First-principles data

crystal & symmetry & case & functional & remark & defect formation enthalpy ΔH$_f$ [eV] \\
\hline
HfSnTe4 & Cmc2_1 & neutral missing Sn atom, 36-atom cell, chemical potentials of the pure elements & optB88-vdW & doubtful: it includes the strain energy of another functional's geometry & 1.36 \\
NbTeBr$_3$ & P2/c & neutral Cu at an interstitial site (Cu$_{i}$), 40 atoms per supercell, pure elements as reference & rVV10 & - & 0.80 \\
Mg$_2$ZrO$_4$ & C2/m & neutral vacancy on the Mg sublattice (V$_{Mg}$), 42 atoms per supercell, pure elements as reference & DFT-PBEsol & - & 8.52 \\
LaPdTl & P31m & neutral La-on-Pd antisite (9-fold site), 27-atom cell, from the pure elements & PET-OMat-S (machine-learned potential) & - & 2.94 \\